DFT (PBEsol) run on TeSe₅ [C2, no. 5], under biaxial strain of +1.5% in the (010) plane, other dimensions fixed finished: mean distance to the nearest neighbour = 2.487 Å, shortest distance from Se to its first shell of neighbours = 2.438 Å, longest distance from Se to its first shell of neighbours = 2.666 Å
DFT (PBEsol) run on FeSi-type OsSi [P213], +2% biaxial strain in the (111) plane, other dimensions held finished: mean distance to the nearest neighbour = 2.391 Å, shortest distance from Os to its first shell of neighbours = 2.372 Å, longest distance from Os to its first shell of neighbours = 2.444 Å
DFT (PBE) run on aluminium orthophosphate [P3₁21, no. 152], in the FePO₄ lattice finished: mean distance to the nearest neighbour = 1.580 Å, mean distance from the Al site to its 4 nearest neighbours = 1.762 Å
DFT (PBE) run on TiTaNb₄N₆ [P3m1, no. 156], shear strain of +4.5% between the [0001] and [1-100] directions finished: mean distance to the nearest neighbour = 2.174 Å, shortest distance from N to its first shell of neighbours = 2.109 Å, longest distance from N to its first shell of neighbours = 2.313 Å
DFT (PBEsol) run on Fe2PCl, sheet, +0.5% uniaxial strain along a shortest lattice vector (remark: doubtful: the cells may differ in a second way, such as a distortion that only some of them made, so their differences needn't come from the stated change) finished: mean distance to the nearest neighbour = 2.296 Å, height between the outermost atoms = 3.192 Å, shortest distance from Fe to its first shell of neighbours = 2.266 Å, longest distance from Fe to its first shell of neighbours = 2.394 Å, transverse strain in the plane = -2.156 %
DFT (PBEsol) run on AgNi₂Sn [Pmm2, no. 25], in the AgCu₂Sn lattice finished: mean distance to the nearest neighbour = 2.690 Å, mean distance from the Ni site to its 12 nearest neighbours = 2.786 Å
DFT (PBE) run on Heusler TiCo₂Mn, shear strain of +3.6% between the [110] and [001] directions finished: mean distance to the nearest neighbour = 2.485 Å, shortest distance from Co to its first shell of neighbours = 2.485 Å, longest distance from Co to its first shell of neighbours = 2.572 Å
rev-vdW-DF2 run on MoSn2S6 [R-3], -1.5% uniaxial strain along [0001], other dimensions held finished: mean distance to the nearest neighbour = 2.465 Å, shortest distance from Sn to its first shell of neighbours = 2.622 Å, longest distance from Sn to its first shell of neighbours = 2.622 Å
DFT (PBEsol) run on Mg₃Cu₅ [C222, no. 21], +2% uniaxial deformation along [001], cell otherwise fixed finished: mean distance to the nearest neighbour = 2.632 Å, shortest distance from Mg to its first shell of neighbours = 2.623 Å, longest distance from Mg to its first shell of neighbours = 2.827 Å
DFT (PBEsol) run on Al₂AsSb [P3m1, no. 156], under biaxial strain of +2% in the (0001) plane, other dimensions fixed finished: mean distance to the nearest neighbour = 2.549 Å, shortest distance from Sb to its first shell of neighbours = 2.646 Å, longest distance from Sb to its first shell of neighbours = 2.690 Å
DFT (PBEsol) run on beta-quartz silicon(IV) oxide, under biaxial strain of +2.4% in the (0001) plane, other dimensions fixed finished: mean distance to the nearest neighbour = 1.634 Å, shortest distance from O to its first shell of neighbours = 1.634 Å, longest distance from O to its first shell of neighbours = 1.634 Å
DFT (PBEsol) run on Li₇TaO₆ [R3, no. 146], +1.5% uniaxial deformation along [1-100], cell otherwise fixed finished: mean distance to the nearest neighbour = 1.932 Å, shortest distance from Ta to its first shell of neighbours = 1.987 Å, longest distance from Ta to its first shell of neighbours = 2.037 Å
DFT (PBEsol) run on chalcopyrite CuBS₂, under biaxial strain of +2.4% in the (001) plane, other dimensions fixed finished: mean distance to the nearest neighbour = 2.046 Å, shortest distance from S to its first shell of neighbours = 1.964 Å, longest distance from S to its first shell of neighbours = 1.964 Å
DFT (PBE) run on InGa₃Al₂As₆ [C2, no. 5], shear strain of +5.4% between the [001] and [010] directions finished: mean distance to the nearest neighbour = 2.485 Å, shortest distance from Al to its first shell of neighbours = 2.468 Å, longest distance from Al to its first shell of neighbours = 2.537 Å
DFT (PBEsol) run on ScAlN₂ [C2/m, no. 12], -3% uniaxial deformation along [001], cell otherwise fixed finished: mean distance to the nearest neighbour = 2.077 Å, shortest distance from N to its first shell of neighbours = 2.053 Å, longest distance from N to its first shell of neighbours = 2.186 Å
DFT (PBEsol) run on BaSrRuO₄ [I4mm, no. 107], under biaxial strain of +2% in the (001) plane, other dimensions fixed finished: mean distance to the nearest neighbour = 2.179 Å, shortest distance from Ru to its first shell of neighbours = 1.985 Å, longest distance from Ru to its first shell of neighbours = 2.094 Å